We ran PBE on the (110) surface plane of orthorhombic PtCuAl4 [Cmme, no. 67] (4.5 Å thick film) and found that its calculated bandgap energy is 0.00 eV. We ran PBEsol on monoclinic YSc4AlIn2N8 [Pm, no. 6] and found that its In–neighbour distance averaged over the 6 closest atoms is 2.296 Å and its Al–neighbour distance averaged over the 6 closest atoms is 2.179 Å. We ran PBEsol on orthorhombic SnPtS2Se2 [Imm2, no. 44] (remark: doubtful) and found that its direction-averaged optical dielectric constant is 10.04 and its polarization-averaged long-wavelength refractive index is 3.169. When a sheet of As [Cmce] (2 layers) is calculated with PBEsol+D3(BJ), the density of states within about 0.2 eV of the Fermi energy is 0.042 states/eV per atom. When the (001) surface plane of galena (PbS) [Fm-3m, no. 225] (17.7 Å thick film) is calculated with PBEsol, the mean nearest-neighbour (NN) spacing is 2.767 Å, the slab thickness between the outermost nuclei is 14.63 Å and the minimum atomic pair distance r_min is 2.735 Å. We ran RPBE on monoclinic TiTaGeSi3 [C2, no. 5] (remark: doubtful: it includes the strain energy of another functional's geometry) and found that its formation enthalpy is -0.41 eV per atom. We ran PBE on the (001) surface of pyrite FeS2 [Pa-3] (5.3 Å film) (remark: doubtful: it includes the strain energy of another functional's geometry) and found that its γ_surf is 1.24 J m-2. When cubic BaFeO3 [Pm-3m, no. 221] is calculated with LDA, the elastic tensor component C44 is 132.9 GPa, the maximum spin magnetic moment on a single atom is 2.484 Bohr magnetons, the isotropic Poisson ratio (VRH) is 0.245, the longitudinal sound speed in the polycrystalline material is 6.826 km s⁻¹, the transverse acoustic velocity v_T in polycrystalline form is 3.965 km s⁻¹ and the elastic-constant Debye temperature T_D is 583.5 K. When the (11-20) surface of HgMg3S2Se2 [P3m1] (6.2 Å film) is calculated with r2SCAN, the mean nearest-neighbour (NN) spacing is 2.454 Å, the slab thickness between the outermost nuclei is 4.533 Å and the minimum atomic pair distance r_min is 2.352 Å. When the (010) surface of GeSiO4 [Cmmm] (12.3 Å film) is calculated with PBE (remark: doubtful: it includes the strain energy of another functional's geometry), the γ_surf is 0.85 J m-2. We ran HSE06@PBE on the (11-20) surface plane of rhombohedral SiGe [R3m, no. 160] (slab thickness 9.9 Å, H-passivated) and found that its EA is 3.30 eV. When Ta substituting for Nb in a sheet of NbSSe (under +1% of biaxial strain in its plane, 8.33% Ta) is calculated with PBE (remark: doubtful), the WF is 5.66 eV. We ran PBE on α-Fe and found that its total magnetic moment per atom is 2.13 μB/atom. Experiment gives Fe (Im-3m) a saturation moment per atom of 2.22 μB (ground state). When the (010) surface of Cs2O6BrCl [Cm] (9.6 Å film) is calculated with PBEsol, the mean nearest-neighbour (NN) spacing is 1.896 Å, the slab thickness between the outermost nuclei is 8.678 Å and the minimum atomic pair distance r_min is 1.492 Å. We ran revTPSS on the F_i^{0} defect in tetragonal HfZr3O8 [I-42m, no. 121] (24-atom supercell, referenced to the pure elements) (remark: doubtful: it includes the strain energy of another functional's geometry) and found that its defect formation enthalpy ΔH_f is 0.38 eV. When the (11-20) surface plane of rhombohedral TlIn [R-3m, no. 166] (8.7 Å thick film) is calculated with r2SCAN, the density of states within about 0.2 eV of the Fermi energy is 0.536 states/eV per atom. When C substituting for N (site 2 of 2) in beta-Si3N4 [P63/m] (1 in 24) is calculated with PBEsol (remark: doubtful: it includes the strain energy of another functional's geometry), the energy of substitution is 3.75 eV. We ran PBE on rock-salt ScN [Fm-3m] and found that its modulus of rigidity (Hill average) is 155.6 GPa, its modulus of elasticity (Hill average) is 370.3 GPa, its elastic tensor component C11 is 387.3 GPa, its elastic tensor component C12 is 105.1 GPa, its elastic tensor component C44 is 166.0 GPa and its isotropic Poisson ratio (VRH) is 0.190. When ilmenite NiTiO3 [R-3, no. 148] is calculated with LDA, the maximum spin magnetic moment on a single atom is 1.452 Bohr magnetons. Experiment gives NiTiO3 (R-3) an ordered moment of 2.3 μB (for Ni, neutron diffraction). We ran LDA on the Te_Br defect in rhombohedral RbKBrI [R3m, no. 160] (on 1 of 7 sublattice sites) and found that its lattice parameter a is 4.816 Å, its lattice parameter c is 23.28 Å, its doped-site bond distance d_avg, averaged over the 6 nearest neighbours is 3.469 Å and its change in average atomic volume is 1.485 %. When the (11-20) surface of GaAlNAs [P3m1] (5.3 Å film) is calculated with LDA, the γ_surf is 0.61 J m-2. We ran RPBE+D3 on the (010) surface plane of orthorhombic Ga3PAs2 [Imm2, no. 44] (11.8 Å thick film) and found that its calculated bandgap energy is 1.13 eV. We ran PBE on a neutral La-on-Ag antisite in LaAgO2 [P63/mmc] (32-atom cell) and found that its avg. 1NN radial relaxation around the defect (+ outward, − inward) is 0.123 Å and its maximum host-atom displacement is 0.232 Å. We ran PBE on the (111) surface of LuGa3 [Pm-3m] (9.8 Å film) and found that its density of states within about 0.2 eV of the Fermi energy is 0.440 states/eV per atom. When Br substituting for S in wurtzite ZnS [P63mc] (1 in 18) is calculated with PBE, the lattice parameter a is 3.896 Å, the lattice parameter c is 6.355 Å, the doped-site bond distance d_avg, averaged over the 4 nearest neighbours is 2.681 Å and the change in average atomic volume is 2.947 %. When the Hf_Ta defect in monoclinic TaNbO5 [P2/m, no. 10] (on 1 of 4 sublattice sites) is calculated with rSCAN, the calculated largest gap near E_F is 2.485 eV and the calculated HOMO-LUMO gap is 0.000 eV. We ran PW91 on the (001) surface plane of low cristobalite (SiO2) (12.4 Å thick film) (remark: doubtful: it includes the strain energy of another functional's geometry) and found that its γ_surf is 1.89 J m-2. Experiment gives SiO2 (phase not stated) a mean surface energy of 0.307 J/m² (silica). We ran PET-MAD-S 1.6+D3(BJ) (machine-learned potential) on a 2D form of 1T-SnS2 (number of layers: 4) and found that its cleavage energy E_cl is 0.34 J m-2. When the (110) surface plane of gray tin (Sn) (slab thickness 18.8 Å, H-passivated) is calculated with LDA (remark: doubtful), the WF is 4.67 eV. When ZnCdO2 [P-4m2] is calculated with HSE06 (remark: doubtful: it includes the strain energy of another functional's geometry), the formation energy referenced to the F-43m phases of ZnO and CdO is 27.35 meV/atom. We ran PBE on the (100) surface of NaYZnN2 [I4mm] (7.1 Å film) and found that its γ_surf is 1.02 J m-2. When a 2D form of monoclinic W2MoS4Se2 [Cm, no. 8] (1L nanosheet) is calculated with r2SCAN+D3(BJ), the EA is 3.96 eV.